With DFT-r2SCAN, we obtain for Y4Te3S2 (C2/m, No. 12) a density of 5.01 g/cm³, an energy above competing phases of 61 meV/atom, a cohesive energy of 5.14 eV/atom and a states at Fermi level of 0.37 per eV per atom.
With r2SCAN+rVV10, we obtain for GdMgIn (P-62m) a computed band gap of 0.0 eV.
Calculations on the (001) surface of Rb2MgWO2(PO4)2 (P1) (on: cation) with DFT-r2SCAN yield an adsorption energy of NH3 on a metal or metalloid ion of -1.33 eV.
Calculations on Mo3Co3N (Fd-3m, No. 227) with r2SCANh yield a net moment of 0.9 μB/atom.
Calculations on AuTi5N4 (R-3m, No. 166) with DFT-r2SCAN yield an elongation of the equilibrium shape of 1.02, a flatness of the equilibrium shape of 1, a share of the equilibrium shape on its main form of face of 86 %, a mean surface energy of the equilibrium shape of 1.501 J/m², a formation energy of a 5 nm particle of -1.497 eV per atom and a sphericity of the equilibrium shape of 0.84.
Calculations on Sc5Se3 (Pnma) with r2SCAN+rVV10 yield a net moment of 0.0 μB/atom.
Calculations on corundum-type Mg4Ta2O9 (P-3c1) with DFT-r2SCAN yield a static permittivity that screens a point charge of 11.8.
With RPA, on RPBE's structures, we obtain for C49 HfSi2(010) surface an adsorption energy of CO in the RPA of -0.62 eV.
With DFT-r2SCAN, we obtain for SrZn2O3 (Pmn21) a volume of 14 Å³/atom.
Calculations on a neutral O vacancy in Ba5Nb4O15 (P-3m1) with DFT-r2SCAN yield a change of the net moment by a vacancy of 0.01 μB.
With DFT-r2SCAN, we obtain for Mg3Ni2Si2 (Pbcm) a bulk modulus of 90 GPa.
With r2SCAN+rVV10, we obtain for TiGa15Bi8P8 (C2, No. 5) a shear modulus of 33 GPa and a Young's modulus of 85 GPa.
With DFT-HSE06, we obtain for Ag2HgSnTe2S2 (C2, No. 5) a complexity factor of the holes in HSE06 of 0.9, a hole mass in HSE06, in the lightest direction of 0.32 mₑ, a hole mass in HSE06, in the heaviest direction of 0.95 mₑ, a least vertical distance from the holes' band to the next, near its edge, in HSE06 of 0.12 eV, an assured complexity factor of the holes in HSE06 of 0.9 and an assured density-of-states mass of the holes in HSE06 of 0.48 mₑ.
With G₀W₀@r2SCAN, we obtain for SnO (Cmce, No. 64) a computed band gap by G0W0 of 2.38 eV. As measured, SnO (P4/nmm) has a band gap of 0.7 eV (indirect, approximate).
With an estimate of Ce³⁺'s light (r2SCAN+U ΔSCF and a learned potential's force constants, scaled to measurement), we obtain for CaGe(PO4)2 (C2/c, No. 15) an estimated energy of Ce³⁺'s 5d-4f emission of 3.85 eV.
Calculations on Sr2AlGe3 (P3m1, No. 156) with DFT-r2SCAN yield a volume of 26 Å³/atom.
With DFT-HSE06, we obtain for SnGeO4 (I41md, No. 109) a computed least direct gap of 3.01 eV.
Calculations on Ba3CaP2Br2 (Cm) with DFT-r2SCAN yield a computed band gap of 1.6 eV.
Calculations on Ca3Au(031) surface (Pnma, No. 62) with DFT-r2SCAN yield a surface energy of 0.5 J/m2.
With DFT-r2SCAN, we obtain for Cs4SrSn3Se9 (R3) a shear modulus of 10 GPa and a Young's modulus of 25 GPa.
Calculations on the (100) surface of NdNi2Sn2 (P4/nmm) (no spin) with DFT-r2SCAN yield a work function of 4.2 eV.
Calculations on ZnHfO3 (R-3c) with DFT-HSE06 yield an energy of formation of -2.7 eV/atom.
With DFT-r2SCAN, we obtain for RhSb (Pnma, No. 62) (remark: another defect is cheaper) an energy of the cheapest swap of two unlike atoms of 6.05 eV.
Calculations on beta-PtO2(110) surface with r2SCAN+U+rVV10 yield a work function of 7.0 eV.